{"compound": "AgCuHgSiS4", "space_group": "I-4", "method": "PET-MAD-S 1.6 (machine-learned potential)", "Voigt–Reuss–Hill shear modulus [GPa]": 21.23, "Hill-averaged Young's modulus [GPa]": 57.57, "single-crystal elastic constant C11 [GPa]": 87.02, "single-crystal elastic constant C12 [GPa]": 60.68, "single-crystal elastic constant C13 [GPa]": 57.00, "single-crystal elastic constant C33 [GPa]": 78.47}
{"compound": "Yb4Ag3PtSb4", "space_group": "P-43m", "method": "PET-OMat-S (machine-learned potential)", "Voigt–Reuss–Hill shear modulus [GPa]": 16.06, "Hill-averaged Young's modulus [GPa]": 44.43, "largest normal-mode wavenumber at the simulation cell's Brillouin-zone center [cm⁻¹]": 151.0, "ΔH_mix relative to YbPtSb (F4̄3m) and YbAgSb (F4̄3m) [meV per atom]": 2.114, "VRH Poisson's ratio": 0.383, "polycrystalline longitudinal elastic wave velocity v_l [km s⁻¹]": 2.990}
{"compound": "Ru4CuAl5", "space_group": "P-6m2", "method": "MACE-MPA-0 (machine-learned potential)", "Voigt–Reuss–Hill shear modulus [GPa]": 73.86, "Hill-averaged Young's modulus [GPa]": 191.4, "single-crystal elastic constant C11 [GPa]": 237.7, "single-crystal elastic constant C12 [GPa]": 84.12, "single-crystal elastic constant C13 [GPa]": 130.0, "single-crystal elastic constant C33 [GPa]": 255.4}
{"compound": "W2Cu", "space_group": "Fmmm", "method": "EAM (force field)", "remark": "doubtful: it relaxed to a cell whose proportions differ from the given one's by over 8%", "Voigt–Reuss–Hill shear modulus [GPa]": 97.03, "Hill-averaged Young's modulus [GPa]": 248.7, "VRH Poisson's ratio": 0.281, "polycrystalline longitudinal elastic wave velocity v_l [km s⁻¹]": 4.517, "isotropic aggregate V_S [km s⁻¹]": 2.492, "Debye temperature from elastic wave velocities [K]": 333.2}
{"compound": "MoAl₅", "space_group": "#38", "method": "EAM (force field)", "Voigt–Reuss–Hill shear modulus [GPa]": 23.10, "Hill-averaged Young's modulus [GPa]": 62.96, "VRH Poisson's ratio": 0.363, "polycrystalline longitudinal elastic wave velocity v_l [km s⁻¹]": 5.361, "isotropic aggregate V_S [km s⁻¹]": 2.487, "Debye temperature from elastic wave velocities [K]": 323.6}
{"compound": "TiFe₃Al₂", "space_group": "#123", "method": "PET-OMat-S (machine-learned potential)", "Voigt–Reuss–Hill shear modulus [GPa]": 85.73, "Hill-averaged Young's modulus [GPa]": 218.3, "single-crystal elastic constant C11 [GPa]": 244.5, "single-crystal elastic constant C12 [GPa]": 108.7, "single-crystal elastic constant C13 [GPa]": 120.2, "single-crystal elastic constant C33 [GPa]": 258.6}
{"compound": "GaTaO₄", "space_group": "#216", "method": "r2SCAN meta-GGA", "Voigt–Reuss–Hill shear modulus [GPa]": 19.11, "Hill-averaged Young's modulus [GPa]": 53.85, "VRH Poisson's ratio": 0.409, "polycrystalline longitudinal elastic wave velocity v_l [km s⁻¹]": 5.961, "isotropic aggregate V_S [km s⁻¹]": 2.340}
{"compound": "Ti₃N₄", "space_group": "#12", "method": "DFT-LDA", "Voigt–Reuss–Hill shear modulus [GPa]": 149.1, "Hill-averaged Young's modulus [GPa]": 370.5, "VRH Poisson's ratio": 0.242, "polycrystalline longitudinal elastic wave velocity v_l [km s⁻¹]": 9.733, "isotropic aggregate V_S [km s⁻¹]": 5.676}